DFT results

cubic lithium oxide [#225]; HSE; softest optical mode frequency at q = 0 (negative if unstable): 452.0 cm⁻¹